Calculated properties

short-circuited W(110)/Hf0.5Zr0.5O2(001)/W(110) capacitor with a polar Pca2_1 film, 8 cation planes thick, ordered alloy, bcc W strained to fit the film, abrupt single-domain model, polarization counted from cubic fluorite, with 1/6 O removed for each outermost cation at its top interface by LDA on r2SCAN+rVV10 geometries (remark: not checked against measurements) -> Φ_Bn(P↑) − Φ_Bn(P↓), averaged over both interfaces -0.05 eV, energy difference between polarization states (up minus down) 0.09 J m-2